Formula, Symmetry, Case, Theory, Remark, Result
Na5Nd4Si4O16F, I-4, -, r²SCAN with HSE06 band edges, only lower bounds, p-type doping limit above the VBM 1.85 eV; n-type Fermi-level limit below the conduction band edge 1.09 eV
SrAl2S4, Fddd, "(001) slab, terminated by a half layer of Sr, with S beneath, from the bulk band edges", HSE, -, electron affinity χ 0.34 eV
C2H6K3O8P, P-1, "(010) slab, terminated by a half layer of K, with H beneath", r²SCAN+rVV10, -, "K surface-atom displacement along the outward normal, referenced to the slab center -0.29 Å"
V3Au2, I4/mmm, "(101) slab, Au-terminated, with V beneath", r²SCAN, -, E_vac − EF 4.15 eV